Computed values

## ordered InTe0.5Se0.5 (space group Pmn21, orthorhombic)
r2SCAN+D3(BJ) results
lattice constant a: 4.182 Å
lattice constant b: 17.49 Å
lattice constant c: 7.191 Å

## Sn2GeSiO8 (space group Imm2, orthorhombic)
PBEsol results
lattice constant a: 6.437 Å
lattice constant b: 6.469 Å
lattice constant c: 5.999 Å
density: 6.196 g/cm³
mean distance to the nearest neighbour: 1.861 Å
mean distance from Sn to its 6 nearest neighbours: 2.040 Å

## C11b WSi2, niobium atom occupying a tungsten lattice site, site fraction 1/9
PBEsol results
lattice constant a: 3.209 Å
lattice constant c: 7.857 Å
mean distance from the doped site to its 10 nearest neighbours: 2.626 Å
change in volume per atom: 0.773 %

## Mg3CuO4 (space group Pm-3m), Ga substituting for Cu, 1 in 4
PBEsol results
lattice constant a: 4.213 Å
mean distance from the doped site to its 6 nearest neighbours: 1.999 Å
change in volume per atom: 1.075 %

## ordered Ge0.125Si0.875 (space group R3m, rhombohedral), arsenic atom occupying a germanium lattice site, in-plane biaxial strain of +1%, (0001) orientation (pseudocubic {111}), 1-in-4 substitution
LDA results
lattice constant a: 3.884 Å
lattice constant c: 37.25 Å
mean distance from the doped site to its 4 nearest neighbours: 2.426 Å
change in volume per atom: -0.507 %

## K4HgPAs (space group R3m, rhombohedral), germanium atom occupying an arsenic lattice site, site fraction 1/4
PBEsol results
lattice constant a: 5.654 Å
lattice constant c: 27.39 Å
mean distance from the doped site to its nearest neighbour: 2.499 Å
change in volume per atom: 0.872 %

## Mg (space group Fm-3m, cubic)
PBEsol results
lattice constant a: 4.491 Å

## CuVSSe (space group Pmm2, orthorhombic), cadmium atom occupying a vanadium lattice site, with 25% cadmium
PBEsol results
lattice constant a: 3.881 Å
lattice constant b: 3.860 Å
lattice constant c: 5.368 Å
mean distance from the doped site to its 4 nearest neighbours: 2.524 Å
change in volume per atom: 2.877 %

## fluorite MgF2 (space group Fm-3m, cubic)
PBE results
lattice constant a: 4.985 Å
density: 3.341 g/cm³
mean distance to the nearest neighbour: 2.158 Å
mean distance from Mg to its 8 nearest neighbours: 2.158 Å
experiment: MgF2 (P42/mnm): density 3.18 g/cm³ (Irtran 1)

## Li2GaAlO4 (space group C2221, orthorhombic), titanium atom occupying an aluminum lattice site, with 25% titanium
PBEsol results
lattice constant a: 7.480 Å
lattice constant b: 7.503 Å
lattice constant c: 6.308 Å
mean distance from the doped site to its 4 nearest neighbours: 1.885 Å
change in volume per atom: 2.197 %

## TiNb2CN2 (space group Imm2, orthorhombic)
PBEsol results
lattice constant a: 3.065 Å
lattice constant b: 4.337 Å
lattice constant c: 9.299 Å
density: 7.355 g/cm³
mean distance to the nearest neighbour: 2.145 Å
shortest distance between two atoms: 2.094 Å

## SrMn2O4 (space group C2/c, monoclinic), iron atom occupying a manganese lattice site (site 1 of 2), site fraction 1/8
PBE results
lattice constant a: 8.377 Å
lattice constant b: 9.825 Å
lattice constant c: 6.002 Å
mean distance from the doped site to its 4 nearest neighbours: 1.844 Å
change in volume per atom: -0.124 %